compound; space group; case; functional; remark; result
CdMg₆S₈Zn; #123; Bi replacing S (next to 6 Mg), substituted fraction x = 1/16; r²SCAN; -; "unit-cell edge length a 5.303 angstrom; lattice parameter c 10.58 angstrom; doped-site bond distance d_avg, averaged over the 6 nearest neighbours 2.809 angstrom; change in average atomic volume 4.209 %"
double perovskite La₂LiO₆Ru; -; neutral antisite Li on the La sublattice, 40-atom supercell; HISS; not the ground state; "calculated gap between the highest occupied and lowest unoccupied levels 0.749 eV; net spin magnetization integrated over the cell 10 μB; maximum local spin moment 1.905 μB"
CoO₆PtSr₂; #87; (100) surface plane, 5.2 Å slab; PBEsol; -; calculated energy band gap 0.0 eV
TaTiW₂; #216; (110) surface plane, 6.7 Å slab; MACE-MPA-0 (machine-learned potential); -; γ_surf 2.5 J/m2
O₁₂VW₄; #139; neutral interstitial B atom, 34-atom supercell; HSE06; -; "DOS within ~0.4 eV of EF 0.173 states/eV per atom; DOS spin polarization near EF 1.93 %; net spin magnetization integrated over the cell 5.962 μB; maximum local spin moment 2.441 μB"
BiS₄Sr₃; #139; -; MACE-MPA-0 (machine-learned potential); -; "Hill-averaged shear modulus GH 24.36 GPa; VRH-averaged elastic modulus E 62.87 GPa; elastic tensor component C11 104.7 GPa; elastic tensor component C12 23.96 GPa; elastic tensor component C13 21.73 GPa; elastic tensor component C33 105.8 GPa"
Rb2SiH5F; I4mm; (100) surface, 8.6 Å film; PBEsol; -; calculated energy band gap 2.6 eV
KNa₂Sb; #225; (110) surface plane, 8.2 Å slab; rev-vdW-DF2; -; ionization energy 3.5 eV